NbMo3Se8 (Pmm2) | r2SCAN+D3(BJ) | E_form: -0.80 eV/atom
MgSnSb2 (R3m) | PBE+D3(BJ) | E_form: -0.03 eV/atom